[RPBE//rev-vdW-DF2] the reaction SiClI* → SiI* + Cl* on Si-terminated Mo3Si(110): activation barrier from the adsorbed reactant = 0.53 eV
[LAK] Mg₂Ir₅GeB₂ (P4/mbm), r2SCAN-relaxed structure: product ρλ of resistivity and mean free path (constant mean free path, along a) = 37.8 ×10⁻¹⁶ Ω m², product ρλ of resistivity and mean free path (constant mean free path, along c) = 16.8 ×10⁻¹⁶ Ω m², product ρλ of resistivity and mean free path (constant mean free path, from the conductivity's mean over directions) = 26.7 ×10⁻¹⁶ Ω m²
[HSE06] low quartz (silicon dioxide), C-on-Si substitution paired with a missing O atom, charge +1, spin 1/2, about C1 symmetry, nucleus: O with 1 C at 1.28 Å and 1 Si at 1.71 Å, 4.05 Å from the atom with the most spin (remark: this charge is never the stable one): isotropic ¹⁷O hyperfine coupling a = -3.75 MHz, axial ¹⁷O hyperfine coupling b (A∥ = a + 2b) = -0.51 MHz, quadrupole coupling eQVzz/h of ¹⁷O = -9.24 MHz, field-gradient asymmetry η = 0.60, net spin on the atom (in its Voronoi cell) = 0.009 electrons, net p spin on the atom (in its PAW sphere) = 0.001 electrons
[r²SCAN+rVV10] Re substituting for Se in free-standing monolayer 2H-WSe₂ (remark: not checked against measurements): formation energy when neutral (from hcp Re and solid Se) = 5.94 eV
[optB88-vdW//rev-vdW-DF2] reaction Ru(cyclo[CCHCHCHCHCH])(chd)* → Ru(chd)* + cyclo[CCHCHCHCHCH]* on Ru(0001) precovered with 7.5 CO per nm², 1.59 nm² cell, chd: 1,3-cyclohexadiene (remark: this method puts whole depositions too far uphill): reaction energy (each species adsorbed separately) = 0.26 eV
[rev-vdW-DF2] the reaction Mo(CH2CHCH2)Cp(CO)2* → Mo(cyclo[CCHCHCHCH])(CH2CHCH2)(CO)2* + H* on Mo(110) precovered with 1.1 (Cp) per nm², 1.75 nm² cell (remark: this method missed its lab check on clean surfaces' barriers): energy of the transition state relative to the gas-phase reactant = -4.30 eV, energy of the transition state less that on the clean surface, both relative to the gas = -0.08 eV
[DD-RSH-CAM] Al₇BN₈ (Cm), Mo-on-B substitution, alloy with an ordered atomic arrangement: emission width at 300 K (hole capture at charge 0) = 0.66 eV
[LAK + Boltzmann transport with a constant mean free path] orthorhombic Pt₃Si, r2SCAN cell and atomic positions, with b > a > c (remark: the same calculation in r2SCAN missed its lab check; a component's sign depends on the scattering that is assumed): ordinary weak-field Hall coefficient at 295 K (negative if electron-like) (field along a) = 5.68 ×10⁻¹⁰ m³/C, ordinary weak-field Hall coefficient at 295 K (negative if electron-like) (field along b) = -2.62 ×10⁻¹⁰ m³/C, ordinary weak-field Hall coefficient at 295 K (negative if electron-like) (field along c) = 9.02 ×10⁻¹⁰ m³/C, ordinary weak-field Hall coefficient at 295 K (negative if electron-like) (averaged over directions) = 4.03 ×10⁻¹⁰ m³/C
[RPBE//rev-vdW-DF2] the reaction CHCHC* → CCHC* + H* on Al-terminated Al3Ta(110) (remark: not checked against measurements): reaction energy (each species adsorbed separately) = 0.83 eV
[ωB97M-V//PBE0-D3(BJ)] gas-phase reaction Zr(vinyl)Cl3 → ZrCl3 + vinyl (remark: not checked against measurements): bond dissociation enthalpy at 298 K = 329.5 kJ/mol, Gibbs energy of reaction at 298 K and 1 bar = 280 kJ/mol, Gibbs energy of reaction at 500 K and 1 bar = 247 kJ/mol, Gibbs energy of reaction at 700 K and 1 bar = 214 kJ/mol
[RPBE on r²SCAN geometries] TiC (Fm-3m), Zn migration by the vacancy mechanism, on C's site, paired with a vacancy of C, rich limits set by the pure elements or spontaneous vacancies, ignoring other compounds (remark: the same calculation in r2SCAN missed its lab check; diffusion in real samples may be far faster): activation energy of diffusion with equilibrium vacancies (Ti-rich) = 2.51 eV, activation energy of diffusion with equilibrium vacancies (C-rich) = 3.01 eV
[RPBE] CuAl (C2/m), interstitial Cl, cell with β = 125° (remark: not checked against measurements; a host atom left its site as it relaxed): formation energy relative to that of Cl's most stable site (extreme Cu-rich limit, where a native defect costs no energy) = 0.67 eV, formation energy relative to that of Cl's most stable site (extreme Al-rich limit, where a native defect costs no energy) = 0.93 eV, formation energy relative to that of Cl's most stable site (chemical potentials midway between their two extremes) = 0.73 eV
[HSE06 on r²SCAN geometries] amorphous indium gallium zinc oxide with an atomic ratio of In:Ga:Zn = 2:1:1, O atom (bonded to 2 In and 1 Ga; 3.08 Å from the defect) at interstitial H (charge -1; as a hydroxyl; nearest metals Ga at 2.5 Å, Ga at 2.6 Å, In at 2.8 Å, Ga at 3.1 Å and Ga at 3.1 Å) (remark: such values missed their lab check; a learned potential made the glass; it may ionize in a larger cell; metals trap two of the electrons, and in HSE06 such forms are almost never as stable as charge +1; includes a lasting rearrangement of the glass): quadrupole coupling C_Q of ¹⁷O = 4.32 MHz
[r²SCAN with semicore states] amorphous In-Ga-Zn oxide (In:Ga:Zn = 1:1:2), O atom (bonded to 2 Ga and 1 Zn at 1.82 to 2.06 Å), defect-free, quenched sample 2 (remark: such values missed their lab check; a learned potential made the glass): quadrupole coupling C_Q of ¹⁷O = -4.56 MHz
[LDA on r²SCAN+rVV10 geometries] Al in place of Hf paired with a vacancy of O at the 180° domain wall on (100) in polar orthorhombic (Pca21) HfO2, with the tetragonal pattern reversed and the polar layers in register, charge +1, defect at (0, 0, 0) and (-0.25, -0.25, -0.25) of the non-polar parent's cell, 3-fold O site, one defect per 51 Å² of wall (remark: not checked against measurements; the defect partly reverses its neighbours; uncorrected for its images' field, which can attract the wall; the defect changes its form as the wall passes): size of its energy difference between the two domains = 0.016 eV
[ωB97M-V//r²SCAN+rVV10] hydroxylated monoclinic ZrO2(-111), with 4.5 bridging OH per nm², reaction OH* + aniline → NHPh* + H2O, 1.33 nm² cell (remark: r2SCAN+rVV10 missed its lab check on barriers): transition-state energy (relative to the separated reactants) = -1.17 eV